At the r2SCAN+D4 level, AgCd2GaS4 [Pmn21] shows a formation energy of -0.72 eV per atom.